Computed values

Compound, Space group, Theory, Computed bandgap [eV]
intermetallic YNi2In, P63/mmc, WC, 0.00